Within r2SCAN+U, the (112) surface of ZnMnSnO4 (P4122) is found to have a surface energy γ of 1.14 J/m².
The (01-12) surface of Mg3In2Se6 (R3) was studied in r2SCAN+rVV10, where its surface energy γ equals 0.63 J/m².
Au6PtBa12 (21-31) (R-3, No. 148) was studied in r²SCAN, where its surface energy γ equals 0.35 J/m².
The (11-23) surface of Zn3Al2S6 (R3) was studied in r2SCAN+rVV10, where its surface energy γ equals 0.76 J/m².
Ga2BaSiSe6 (100) (P1, No. 1) was studied in r²SCAN (remark: may be polar), where its surface energy γ equals 0.48 J/m².
Within r2SCAN+rVV10, Ga4CdSb4Te (11-26) (R3m, No. 160) (remark: may be polar) is found to have a surface energy γ of 0.75 J/m².
RuCo3Sc4 (104) (P4/mmm, No. 123) was studied in r²SCAN, where its surface energy γ equals 1.95 J/m².
Within r²SCAN, the (331) surface of ScCu2Al (Fm-3m) is found to have a surface energy γ of 1.66 J/m².
Within r2SCAN+rVV10, ordered BaZr0.125Ti0.875O3 (101) (I4mm, No. 107) is found to have a surface energy γ of 1.53 J/m².
Within r²SCAN, GaZnGeAs3 (101) (P2221, No. 17) is found to have a surface energy γ of 0.81 J/m².
Within r²SCAN, ZrHf5C5 (131) (Cm, No. 8) is found to have a surface energy γ of 1.97 J/m².
Ti6N (0001) (P-31c, No. 163) was studied in r²SCAN, where its surface energy γ equals 2.45 J/m².
The (011) surface of Rb3(SH)S (P21/c) was studied in r2SCAN+rVV10, where its surface energy γ equals 0.21 J/m².
CuAsTe (201) (Pnma, No. 62) was studied in GGA-PBEsol (remark: perhaps lowered by a distortion), where its surface energy γ equals 0.39 J/m².
Within r²SCAN, the (010) surface of Sr2NiGe3 (Fmmm) (no spin) is found to have a surface energy γ of 1.11 J/m².
CdAg2Th (211) (Fm-3m, No. 225) was studied in r²SCAN, where its surface energy γ equals 1.20 J/m².
Within r2SCAN+rVV10, BiLaSrBaO6 (11-2) (P-1, No. 2) is found to have a surface energy γ of 1.15 J/m².
Al2Nb (21-30) (P63/mmc, No. 194) was studied in r²SCAN, where its surface energy γ equals 1.59 J/m².
Within r²SCAN, Ti2Ca2SrO7 (110) (I4/mmm, No. 139) is found to have a surface energy γ of 1.09 J/m².
BiSc2O (001) (P4/nmm, No. 129) was studied in r2SCAN+rVV10, where its surface energy γ equals 0.72 J/m².
Sn3InY2 (115) (Amm2, No. 38) was studied in r²SCAN, where its surface energy γ equals 0.90 J/m².
Within r²SCAN, Rh3ScSi2 (11-21) (P6/mmm, No. 191) (remark: perhaps lowered by a distortion) is found to have a surface energy γ of 1.66 J/m².
Within r2SCAN+rVV10, the (110) surface of HoAu3(NO2)4(NO3)16 (P-1) is found to have a surface energy γ of 0.24 J/m².
Sm-type Gd (10-14) was studied in r²SCAN, where its surface energy γ equals 0.89 J/m².
SnLi2S3 (011) (C2/c, No. 15) was studied in r2SCAN+rVV10, where its surface energy γ equals 0.63 J/m².
Ir3Se8 (3-2-12) (R-3, No. 148) was studied in r2SCAN+rVV10, where its surface energy γ equals 0.99 J/m².
SnPb4TeS4 (11-20) (R3m, No. 160) was studied in r2SCAN+rVV10 (remark: perhaps lowered by a distortion), where its surface energy γ equals 0.53 J/m².
Within r²SCAN, the (-122) surface of K3In2Te4 (P-1) is found to have a surface energy γ of 0.19 J/m².
Ag5Pd3 (010) (Cmmm, No. 65) was studied in r²SCAN, where its surface energy γ equals 1.28 J/m².
The (10-11) surface of Zr4Zn3 (P6/mmm) was studied in r²SCAN, where its surface energy γ equals 1.77 J/m².
Within vdW-DF3-opt2, AlYC (130) (Cmcm, No. 63) is found to have a surface energy γ of 1.50 J/m².
Within r²SCAN, the (110) surface of HfSnO4 (P2/c) is found to have a surface energy γ of 1.49 J/m².